BaPdGe (P2_13)
functional: DFT-r2SCAN
volume: 26.3 Å³/atom

CdMnWI7 (C2)
functional: r2SCAN+U+rVV10
signed distance to the hull of all other phases (positive above): 50 meV atom⁻¹

Ba4NiSbO8 (Cmmm)
functional: r2SCAN+U
volume: 15.6 Å³/atom

cubic calcium zirconium hexafluoride (Fm-3m)
functional: PBE0
net spin moment: 0.00 μB/atom